[DFT-LDA] SrRu2GeAs (space group I4mm), +2% biaxial strain in the (001) plane: density of states within about 0.2 eV of the Fermi level = 0.462 states/eV per atom, energy relative to the unstrained cell = 11.06 meV/atom, mean in-plane stress, positive in tension = 4.875 GPa
[WC] Na2PbI4 (space group Cmmm): calculated smallest direct gap = 2.956 eV